orthorhombic HfN2Ta (Amm2, No. 38) / PW91 / density of states within about 0.4 eV of the Fermi level: 0.315 states/eV per atom
trigonal AlAsGaN (P3m1, No. 156) / GGA-PBEsol / lowest optical phonon at the zone centre (negative if imaginary): 83.24 cm⁻¹